## Ga7N3Sb2As2 (space group P1)
hybrid DFT (HSE06) results
energy of mixing from Ga7N3As4 and Ga7N3Sb4 in the R3 structure: 18.48 meV/atom